Simulation summary

r²SCAN-D4//ωB97X-D3(BJ) gives the gas-phase dissociative ionization e⁻ + ZnMe(OAc) → Zn(OAc) + CH3⁺ + 2 e⁻ (remark: not checked against measurements) a thermochemical reaction threshold ΔE(0 K) of 13.07 eV.
r²SCAN+rVV10 predicts that an inhibitor layer of pyridine (bound by pyridine → C5H4N* + ½ H2) on pristine W(110) (1.48 nm² supercell) (remark: this method missed its lab check on layers' densities and losses) has a reaction energy per molecule for raising the grafting density from 0 to 0.7 nm⁻² of -2.52 eV, a reaction energy per molecule for raising the grafting density from 0.7 to 1.3 nm⁻² of -2.52 eV, a reaction energy per molecule for raising the grafting density from 1.3 to 2 nm⁻² of -2.47 eV, a reaction energy per molecule for raising the grafting density from 2 to 2.7 nm⁻² of -2.09 eV, a reaction energy per molecule for raising the grafting density from 2.7 to 3.4 nm⁻² of -1.42 eV and a reaction energy per molecule for raising the grafting density from 3.4 to 4 nm⁻² of -1.09 eV.
RPBE//rev-vdW-DF2 gives the reaction SiClCH2CHCH2(a) → SiCH2CHCH2(a) + Cl(a) on RhSi(011) in the MnP structure with Si termination (axes b < a < c) an Ea from the adsorbed reactant of 0.09 eV.
DFT-LDA predicts that perovskite BaTiO3 with 7 Ti replaced by Zr in a supercell of 8 formula units (single SQS, zero stress, space group R-3, pseudocubic axes a ≤ b ≤ c) (remark: the same calculation in r2SCAN+rVV10 missed its lab check; functionals disagree on whether it's polar) has a soft phonon frequency for polarization along a of 46 cm-1, a wavenumber of the soft transverse optical phonon polarised along b of 46 cm-1, a frequency of the soft mode polarized along c of 46 cm-1, a fraction of the a-axis ionic permittivity due to the soft mode of 0.37, a soft-mode fraction of the ionic dielectric constant along b of 0.37 and a relative contribution of the soft mode to the lattice dielectric constant along c of 0.37.
DFT (r2SCAN) gives a substitutional nitrogen impurity (N_O) in amorphous In-Ga-Zn-O of composition In:Ga:Zn = 1:3:2 (averaged over sites, EF = CBM, ½N2 and ½O2 references) (remark: a learned potential made the glass; not checked against measurements, and a related check on crystals missed; a single hole may be bound too weakly) a formation energy in charge state 0 of 4.62 eV.
r²SCAN+rVV10 gives polar orthorhombic (Pca21) Hf0.5Zr0.5O2 with Y on 12.5% of the cation sites and compensating vacancies on 3.12% of the O sites ((111) film at -2% biaxial strain, one quasi-random Hf14Zr14Y4O62 cell) a volume per cation of 33.59 Å³, a ⟨δ_polar⟩ of the anions from fluorite sites of 0.232 Å and a mean biaxial stress (tension positive) of -6.2 GPa.
HSE06 ΔSCF gives an O atom (bonded to 3 Al at 1.77 to 1.85 Å; 1.1 Å into the amorphous Al2O3 from the interface at the N face (000-1) of Al0.25Ga0.75N) in a stack of Al2O3-covered Al0.25Ga0.75N(0001) (remark: atoms' shifts narrowly missed their lab check; one small model of the interface; the glass has partly ordered) an O 1s chemical shift from the average binding energy in the bulk-like region of the amorphous Al2O3 of 0.44 eV.
detailed balance with unit sticking on RPBE//rev-vdW-DF2 predicts that O2 adsorbed on Ru(0001) (remark: the same calculation in rev-vdW-DF2 missed its lab check on binding energies; some starts fell apart, so it may be short-lived) has a log10 k_des (s⁻¹) at 200 °C of 12.6, a log10 k_des (s⁻¹) at 300 °C of 13.2 and a log10 k_des (s⁻¹) at 400 °C of 13.5.
HSE06-D3(BJ)//r²SCAN+rVV10 predicts that the reaction GeH4(g) → GeH3* + H* (dissociative adsorption) at two neighbouring atoms of a step's edge (bare Si and bare Si) on otherwise H-covered Si(001)-2×1 with unrebonded SB steps (4.73 nm² cell) (remark: not checked against measurements) has a pre-reaction adsorption energy, negative when bound of -0.34 eV and a reaction energy from separated reactants to product of -2.59 eV.
rev-vdW-DF2 on r²SCAN+rVV10 geometries gives lone tantalum atom on a free-standing one-layer 1T-SnS2 membrane with two S vacancies, one in each face and as near each other as possible (remark: the same calculation in r2SCAN+rVV10 missed its lab check) a saddle-point energy for permeation relative to the free atom of -6.92 eV and a ΔETS for passing through the sheet (ref. adatom on pristine sheet) of 0.50 eV.
transition-state theory on PBE0-D3(BJ) predicts that the gas-phase reaction InMe2(NHiPr) → InMe2(NH2) + propene (remark: not checked against measurements) has a log10 of the high-pressure-limit unimolecular rate constant k∞ in s⁻¹ at 200 °C of -15.4, a log10 of the high-pressure-limit unimolecular rate constant k∞ in s⁻¹ at 300 °C of -10.3 and a log10 of the high-pressure-limit unimolecular rate constant k∞ in s⁻¹ at 400 °C of -6.8.
rev-vdW-DF2 predicts that tmm adsorbed on Cu(111) (tmm: trimethylenemethane) (remark: this method missed its lab check) has a formation energy referenced to gas-phase CH4 and H2 of 4.02 eV.
r²SCAN+rVV10 predicts that Mo adatom on free-standing 1H-phase MoS2 monolayer under 4% biaxial tension with a top-face and a bottom-face S vacancy placed as close as possible (where the adatom comes to rest) (remark: this method missed its lab check) has a vertical distance from the sheet midplane of 1.34 Å.
LDA on r²SCAN+rVV10 geometries predicts that a free-standing (0001) film of 8 cation layers cut from layered hexagonal (P63/mmc) AlN (indexing cell: 3.3 × 3.3 × 4.1 Å, adsorbates: none) (remark: not checked against measurements) has a specific surface energy (mean of both faces) of 1.11 J/m2, an E_rel (ref. bulk WZ, P63mc) of 340.6 meV per cation, an energy of the crystal that it was cut from relative to the bulk wurtzite (P63mc) phase of 177.8 meV per cation and an absolute vacuum-level difference between the two surfaces of 0.00 eV.
HSE06 on r²SCAN geometries gives a Zn atom (bonded to 4 O; 3.51 Å from the defect) at interstitial H (charge -1; as H on metal; nearest metals Ga at 1.6 Å, Zn at 2.4 Å, Ga at 3.3 Å, Zn at 3.4 Å and Zn at 3.5 Å) in amorphous InGaZnO4 of low density (4.75 g/cm³) (remark: such values missed their lab check; a learned potential made the glass; usually not the lowest form at this charge) a ⁶⁷Zn quadrupolar coupling constant C_Q of -20.1 MHz.
RPBE//rev-vdW-DF2 predicts that CHCHCHCC* → C2H2* + CHCC* on Si-terminated NbSi2(10-12) (remark: the barrier may be far too high, as the path may not begin at the reactant's lowest pose) has an Ea from the adsorbed reactant of 1.63 eV.
ωB97M-V//r²SCAN+rVV10 predicts that the etch step (*O)Si(CH3)3 + HF(g) + NH3(g) → (*O)SiF(CH3)2 + CH4(g) + NH3(g) (HF replacing CH3, with NH3 as the proton's relay) on α-cristobalite SiO2(101) with 2.4 OSiMe3 and 2.4 OH per nm² (1.63 nm² cell) (remark: r2SCAN+rVV10 missed its lab check on barriers; a higher saddle may lie on the way) has an intrinsic activation energy (relative to the adsorbed reactant) of 2.17 eV, an ETS relative to the separated reactants of 0.82 eV and a reverse barrier from the adsorbed products of 3.23 eV.
vdW-DF2 gives EtSH adsorbed on bare Co(0001) (coverage 1.19 per nm², reacted: split into C2H5S (on Co) and H (on Co), 1 S-H bond opened) (remark: the same calculation in r2SCAN+rVV10 missed its lab check; other products may be lower) a reactive adsorption energy relative to the gas-phase molecule (negative = exothermic) of -1.37 eV.
r²SCAN+rVV10 predicts that the reaction N-H* + HfCl4 → N-HfCl3* + HCl on amorphous Si2N2O surface terminated with 1.7 NH2, 3.4 OH and 3.4 NH groups per nm² (1.18 nm² supercell) (remark: this method missed its lab check on barriers; a lower path may exist; its edge-sharing tetrahedra may be unusually reactive; one patch of a glass that a learned potential made; the slab has a lower form) has an apparent activation energy relative to the separated reactants of -0.27 eV.
r²SCAN with HSE06 band edges predicts that W incorporated on the Zr sublattice in monoclinic zirconium(IV) oxide (space group P2_1/c, monoclinic) (remark: a charge may not be stable) has a minimum stable charge state of -2 e.
ωB97M-V//ωB97X-D3(BJ) gives gaseous Rh(CO)(OH2) (name: aqua(carbonyl)rhodium) (remark: not checked against measurements; a ground state's spin is unsure) an adiabatic ionization energy (AIE) of 6.93 eV.
PW6B95-D3(BJ)//ωB97X-D3(BJ) gives the gas-phase ligand exchange SiHCl3 + SiH2Cl2 → SiCl4 + SiH3Cl (remark: not checked against measurements) a ΔH_rxn at 298 K of 7.3 kJ/mol.
DD-RSH-CAM gives Ru incorporated on the Nb sublattice in B-diniobium pentoxide a ZPL (h⁺ capture at q = -1) of 2.78 eV, a lattice relaxation energy for hole capture by the -1 charge state of 0.81 eV, a ⟨ħω⟩ (h⁺ capture, initial q = -1) of 89 meV, a Huang–Rhys factor S (lower bound, hole capture, q = -1) of 9.1, a classical barrier for nonradiative hole capture in charge state -1 of 1.20 eV and an emission peak energy for radiative hole capture in charge state -1 of 1.97 eV.
ωB97M-V/SMD//B3LYP-D4 predicts that the aqueous cleavage of the Ga-O bond of GaF2(H2O)-OGa(OH)2(H2O) (a cluster model of Ga2O3) by acid hydrolysis with H3O⁺ (3 further explicit waters, etchant at 1 mol/L, hydrolysis) (remark: this method missed its lab check; includes the metal's uptake of water; the metal may hold too few waters; forms with a further bridge, which can be much lower, were left out) has an electronic energy of the reactant complex relative to the isolated reactants of -116.2 kJ/mol, a transition-state electronic energy for Ga–O bond cleavage relative to separated reactants of -77.0 kJ/mol and an electronic energy of the post-reaction complex with respect to the separated reactants of -90.9 kJ/mol.